Calculations on an O atom (bonded to 1 In and 3 Zn at 1.94 to 2.14 Å) in reduced-density amorphous InGaZnO₄ (ρ = 5.24 g cm⁻³) (defect-free, melt-quenched sample 6) with LAK on r2SCAN geometries (remark: such values missed their lab check; a learned potential made the glass) yield an electric quadrupole coupling constant C_Q of the O-17 nucleus of 2.33 MHz.